DFT results

Crystal  Symmetry  Method  Result
Ag₂CdSnTe₄  I4̄2m  r2SCAN+rVV10  ratio of bulk to shear moduli (K/G) 3.51; vl 3.20 km s⁻¹; transverse sound velocity 1.46 km s⁻¹; average sound velocity 1.64 km s⁻¹; characteristic Debye temperature Θ 152 K; glass limit of κ_lat 0.33 W m-1 K-1
CoNb₂S₄  Pnnm  r²SCAN  d ln M/d ln V 0.79; incompressibility K 98.9 GPa
MgNiB₄  Pbam  r²SCAN  density of electronic states at εF 0.30 per eV per atom
Na2RuO3  C2/m  r²SCAN  first-neighbor distance r(Ru–O) 1.98 angstrom; first-neighbor distance r(Na–O) 2.23 angstrom